{"compound": "Si5C3", "space_group": "#8", "system": "(001) in-plane biaxial strain of -0.8%", "method": "DFT-PBE", "computed bandgap [eV]": 0.00}
{"compound": "NbS2Cl2", "space_group": "C2/m", "method": "GW (G0W0@PBE)", "computed bandgap [eV]": 2.58, "experimental value": "band gap = 1.89 eV (single crystal, 298 K, indirect, optical absorption)"}
{"compound": "ZrTiN2", "space_group": "R-3m", "system": "+0.8% biaxial strain in the (0001) plane", "method": "DFT-PBEsol", "computed bandgap [eV]": 0.00}
{"compound": "W3Mo2", "space_group": "#69", "method": "AM05", "computed bandgap [eV]": 0.00}